Computed values

At the r2SCANh level, Bi16Zr7GeO40 in Cm shows a calculated electronic band gap Eg with SOC included of 2.16 eV, a ρ of 9.23 g/cm^3 and a formation energy with respect to competing phases of 97 meV per atom. At the r2SCANh level, monoclinic CdZn15Al16O16N16 in Cm shows a calculated electronic band gap Eg with SOC included of 3.19 eV, a ρ of 4.70 g/cm^3 and a formation energy with respect to competing phases of 17 meV per atom.